Computed values

- YNi2P2 (space group P4/nmm): rMS-RPBEl formation energy from the elements -0.99 eV/atom
- ScSiS3 (space group P-31m): r2SCAN+D3(BJ) formation energy from the elements -1.48 eV/atom
- AuCu2Al (space group P2_1/m): DFT (PBEsol) formation energy from the elements -0.22 eV/atom
- BaNd2O4 (space group Cmcm): MACE-MPA-0 (machine-learned potential) formation energy from the elements -3.23 eV/atom